Calculated properties

crystal	space group	case	method	remark	result
FeNi	R-3m, no. 166	(11-20) facet, 3.7-Å-thick slab	PBEsol	-	spin polarization near the Fermi level -66.68 %; maximum site-projected spin moment 2.870 Bohr magnetons
NiMnP	P-62m, no. 189	-	r²SCAN	doubtful: the average over energy may be far from the value at the Fermi level itself, and can even change the other way	spin polarization near the Fermi level -22.65 %